First-principles data

rev-vdW-DF2 predicts that the band of the C-H stretch of CH bonded to two C and Ru (5 modes per cell) at the reacting site before the step O-H* + O-Ru(C5H5)* → (O)2Ru* + CpH (earlier: RuCp2 binds at O-H and loses Cp as CpH) on amorphous SiO2 surface with 4.1 OH groups per nm² (1.5 nm² per periodic cell) (remark: not checked against measurements; one small patch, and a learned potential made the glass) has an infrared intensity (per cell, field normal to the surface) of 1.1 km/mol.